Simulation summary

1. gas-phase reaction Co(Me-amd)3 + H2O → Co(OH)(Me-amd)2 + HMe-amd, Me-amd: N,N'-dimethylacetamidinato: ωB97M(2)//PBE0-D3(BJ) (remark: not checked against measurements; the saddle lies below the separated products; the products need a change of spin; the barrier from the reactants' complex may be much higher) activation enthalpy at 298 K (one step, from separated reactants) 45.7 kJ/mol
2. gas-phase reaction S(NEt2)2 → SH(NEt2) + EtN=CHMe: ωB97M(2)//PBE0-D3(BJ) (remark: not checked against measurements) activation enthalpy at 298 K (one step) 217.8 kJ/mol